First-principles data

r2SCAN predicts that a neutral O-site vacancy in KLi6IrO6 (space group R-3m, #166) (supercell of 28 atoms) (remark: doubtful) has a near-Fermi-level density of states (DOS, window half-width ≈ 0.4 eV) of 0.189 states/eV per atom. HSE06 gives Au replacing Ag in Pd2AgSe4 (space group I4_1/amd, #141) (1 out of 4) a near-Fermi-level density of states (DOS, window half-width ≈ 0.4 eV) of 0.395 states/eV per atom. PBEsol predicts that Hf replacing Zr in Zr2Zn3In3 (space group Pmmm, #47) (1 out of 8) has a near-Fermi-level density of states (DOS, window half-width ≈ 0.4 eV) of 0.284 states/eV per atom. v2-sregTM predicts that Lu5Ge3O (space group P63/mcm) has a near-Fermi-level density of states (DOS, window half-width ≈ 0.4 eV) of 0.341 states/eV per atom. SOGGA gives Mn replacing Ni in CoNi2Sn4 (space group R-3m, #166) (1 out of 8) a near-Fermi-level density of states (DOS, window half-width ≈ 0.4 eV) of 0.606 states/eV per atom, a spin polarisation in the vicinity of the Fermi level of -3.22 % and a maximum spin magnetic moment on a single atom of 2.546 μ_B. HSE06 predicts that neutral antisite Al on the Sn sublattice in Pt5AlSn (space group P4/mmm, #123) (supercell of 28 atoms) has a near-Fermi-level density of states (DOS, window half-width ≈ 0.4 eV) of 0.358 states/eV per atom. PBEsol gives Ta substituting for Ti (next to 6 Al and 8 Ti) in Ti3Al2 (space group R-3m) (1 in 21) a near-Fermi-level density of states (DOS, window half-width ≈ 0.4 eV) of 0.940 states/eV per atom, a spin polarisation in the vicinity of the Fermi level of -0.56 %, a M_tot per cell of 4.667 μ_B and a maximum spin magnetic moment on a single atom of 0.336 μ_B. r2SCAN+SOC gives a neutral Rh-site vacancy in Nb3Rh (space group Fm-3m, #225) (supercell of 32 atoms) a near-Fermi-level density of states (DOS, window half-width ≈ 0.4 eV) of 0.656 states/eV per atom. r2SCAN+SOC predicts that a neutral Zn interstitial in LaZnSi (space group P63/mmc) (24-atom cell) has a near-Fermi-level density of states (DOS, window half-width ≈ 0.4 eV) of 0.407 states/eV per atom. LDA gives Co replacing Ru (site 4 of 5) in Ru4Ir (space group P-6m2, #187) (x_Co = 4.17%) a near-Fermi-level density of states (DOS, window half-width ≈ 0.4 eV) of 0.871 states/eV per atom. WC gives Bi substituting for Ti in L12 TiCo3 (space group Pm-3m) (1 in 8) a near-Fermi-level density of states (DOS, window half-width ≈ 0.4 eV) of 1.321 states/eV per atom, a spin polarisation in the vicinity of the Fermi level of -42.87 % and a maximum spin magnetic moment on a single atom of 0.946 μ_B. AM05 predicts that Y3Sb2S (space group P-3m1, #164) has a near-Fermi-level density of states (DOS, window half-width ≈ 0.4 eV) of 0.311 states/eV per atom.